{"compound": "sarcopside-type trinickel bis(orthophosphate)", "method": "r2SCAN+U and HSE06", "frequency ω of the strongest infrared-active mode [cm⁻¹]": 1051, "infrared intensity IIR of the strongest IR-active phonon [km/mol]": 1683, "IR intensity summed over all modes [km/mol]": 7784, "ωLO,max [cm⁻¹]": 1163}
{"compound": "Sr4CuZnW2O12", "space_group": "P4/m", "method": "r2SCAN and HSE06", "frequency ω of the strongest infrared-active mode [cm⁻¹]": 295, "infrared intensity IIR of the strongest IR-active phonon [km/mol]": 4248, "IR intensity summed over all modes [km/mol]": 21261, "ωLO,max [cm⁻¹]": 775}